Simulation summary

NaLiZn2F6 (C2/c)
functional: r2SCAN + SOC
band gap Eg including spin-orbit coupling (r2SCAN): 4.94 eV

trigonal CsNaThCl6 (#163)
functional: r2SCAN + SOC
band gap Eg including spin-orbit coupling (r2SCAN): 5.29 eV

Cs4(HSeO4)2(H3AsO4)(SeO4) (P21)
functional: r2SCAN + SOC
band gap Eg including spin-orbit coupling (r2SCAN): 4.59 eV

orthorhombic Tl2Cd2(SO4)3
functional: r2SCAN + SOC
band gap Eg including spin-orbit coupling (r2SCAN): 4.90 eV

monoclinic La2InAlO6 (#14)
functional: r2SCAN + SOC
band gap Eg including spin-orbit coupling (r2SCAN): 4.76 eV

rock-salt BaO (Fm-3m)
functional: r2SCAN + SOC
band gap Eg including spin-orbit coupling (r2SCAN): 2.29 eV
experiment: band gap = 4.2 eV (single crystal)

benitoite-type BaSnSi3O9
functional: r2SCAN + SOC
band gap Eg including spin-orbit coupling (r2SCAN): 4.66 eV

triclinic W3TeO12 (#1)
functional: r2SCAN + SOC
band gap Eg including spin-orbit coupling (r2SCAN): 2.32 eV

trigonal FrNaPbF6 (#149)
functional: r2SCAN + SOC
band gap Eg including spin-orbit coupling (r2SCAN): 4.09 eV

monoclinic CaV2O6 (#12)
functional: r2SCAN + SOC
band gap Eg including spin-orbit coupling (r2SCAN): 2.96 eV

orthorhombic NaCaPaO4 (#74)
functional: r2SCAN + SOC
band gap Eg including spin-orbit coupling (r2SCAN): 3.48 eV

Y5O4(TeO3)2Br3 (C2/m)
functional: r2SCAN + SOC
band gap Eg including spin-orbit coupling (r2SCAN): 3.72 eV

fülöppite Pb3Sb8S15
functional: r2SCAN + SOC
band gap Eg including spin-orbit coupling (r2SCAN): 1.75 eV
experiment: band gap = 1.6 eV (fülöppite)

orthorhombic K2Zn5As4 (#63)
functional: r2SCAN + SOC
band gap Eg including spin-orbit coupling (r2SCAN): 0.59 eV

tetragonal KSb4F13 (#87)
functional: r2SCAN + SOC
band gap Eg including spin-orbit coupling (r2SCAN): 5.11 eV

AlF3 (Cmmm)
functional: r2SCAN + SOC
band gap Eg including spin-orbit coupling (r2SCAN): 8.65 eV
experiment: AlF3 (R-3c): band gap = 11.0 eV (approximate value)

monoclinic TlLaP2Se6 (#14)
functional: r2SCAN + SOC
band gap Eg including spin-orbit coupling (r2SCAN): 2.07 eV

C18H14F4I2N4 (C2/m)
functional: r2SCAN + SOC
band gap Eg including spin-orbit coupling (r2SCAN): 2.69 eV

orthorhombic LaYZr2O7 (#74)
functional: r2SCAN + SOC
band gap Eg including spin-orbit coupling (r2SCAN): 3.94 eV

trigonal Ce2N2S (#164)
functional: r2SCAN + SOC
band gap Eg including spin-orbit coupling (r2SCAN): 1.05 eV

tetragonal LiCuTe (#129)
functional: r2SCAN + SOC
band gap Eg including spin-orbit coupling (r2SCAN): 1.34 eV

triclinic C12H20N6O2 (#2)
functional: r2SCAN + SOC
band gap Eg including spin-orbit coupling (r2SCAN): 4.60 eV

monoclinic Tl2ZrI2Cl4 (#12)
functional: r2SCAN + SOC
band gap Eg including spin-orbit coupling (r2SCAN): 2.49 eV

elpasolite Cs2LiLaCl6
functional: r2SCAN + SOC
band gap Eg including spin-orbit coupling (r2SCAN): 5.14 eV

rhombohedral AuSiAs (#160)
functional: r2SCAN + SOC
band gap Eg including spin-orbit coupling (r2SCAN): 0.81 eV

orthorhombic K2Pd3S4 (#70)
functional: r2SCAN + SOC
band gap Eg including spin-orbit coupling (r2SCAN): 1.35 eV

monoclinic CsCeO(AsO4) (#15)
functional: r2SCAN + SOC
band gap Eg including spin-orbit coupling (r2SCAN): 2.05 eV

RbKGeS3 (C2/m)
functional: r2SCAN + SOC
band gap Eg including spin-orbit coupling (r2SCAN): 2.56 eV

rock-salt NaCl (Fm-3m)
functional: r2SCAN + SOC
band gap Eg including spin-orbit coupling (r2SCAN): 5.93 eV
experiment: band gap = 8.97 eV

trigonal TlSc(SO4)2 (#164)
functional: r2SCAN + SOC
band gap Eg including spin-orbit coupling (r2SCAN): 4.73 eV

monoclinic Ca3Sn2Si4O14 (#15)
functional: r2SCAN + SOC
band gap Eg including spin-orbit coupling (r2SCAN): 3.61 eV

cubic Au3InTiTe4 (#215)
functional: r2SCAN + SOC
band gap Eg including spin-orbit coupling (r2SCAN): 1.09 eV